First-principles data

We ran DD-PBE0 on HSE06 geometries on a defect pair of the N interstitial and the N interstitial in 4H-SiC (4H polytype, charge +1, spin 1/2, about C1 symmetry, nucleus: C with 2 N at 1.39 to 1.43 Å and 3 Si at 1.90 to 2.24 Å, 1.43 Å from the atom with the most spin) (remark: this charge is never the stable one) and found that its ¹³C isotropic hyperfine parameter a_iso is -10.6 MHz, its anisotropic ¹³C HFC A_aniso (A∥ = A_iso + 2A_aniso) is 19.8 MHz and its integrated spin magnetization in the atom's Voronoi volume is 0.155 electrons.